First-principles data

hydroxylated bixbyite Y2O3(111) surface with 3.1 bridging OH groups per nm², surface Y atom (bonded to 6 O, and to O of the adsorbate; 1.5 Å below the adsorbate-free surface's top heavy atom; one of 2 alike) beside reacted HCOOH (split into CHO2 (on Y) and H (on O)), coverage 0.52 per nm² by r2SCAN ΔSCF on r2SCAN+rVV10 geometries (remark: its lab check passed, but had no case like this; other products may be lower; less sure for a transition metal in a compound) => ΔBE(Y 3d5/2) vs. the substrate peak 0.53 eV, initial-state contribution to the Y 3d5/2 core-level shift relative to the substrate peak 0.53 eV, ΔBE_final(Y 3d5/2) vs. substrate peak 0.00 eV